DFT results

When As2 Cd1 Ge2 (space group R-3m, #166) is calculated with r2SCAN+rVV10 (remark: without LO-TO splitting), the highest-frequency Γ mode without LO–TO splitting is 214 1/cm.

We ran Stillinger-Weber (force field) on Cd3 Se3 Te1 Zn1 (space group Cm, #8) (+1.5% strain applied along the [100] axis) (remark: without LO-TO splitting) and found that its highest-frequency Γ mode without LO–TO splitting is 297 1/cm.

When Cu2 Nb1 (space group I4/mmm, #139) is calculated with HSE06 (remark: without LO-TO splitting), the highest-frequency Γ mode without LO–TO splitting is 215 1/cm.

When Ge3 O8 Si1 (space group P-4, #81) (+2.4% isotropic strain within the (001) plane) is calculated with MACE-MPA-0 (machine-learned potential) (remark: without LO-TO splitting), the highest-frequency Γ mode without LO–TO splitting is 985 1/cm.